Simulation summary

interstitial hydrogen in amorphous indium gallium tin oxide (In:Ga:Sn = 4:1:1), realization no. 1 of the 155-atom cell | HSE (remark: a learned potential made the glass; not checked against measurements; the RPA puts such levels lower in energy) | energy below the CB edge at which the formation energies of the most stable +1 site and the most stable -1 site cross (hydride only for charge -1) -1.34 eV | thermodynamic (+1/-1) level measured downwards from the conduction band minimum, with the site optimized separately for each charge state -0.77 eV
adsorbate-free Ru(0001), reaction NH2* → NH* + H* (ligand's decomposition on a metal; following NH3 → NH2* + H), 1.01 nm² surface cell | r2SCAN+rVV10 (remark: not checked against measurements) | reaction energy (ΔE_rxn) -0.70 eV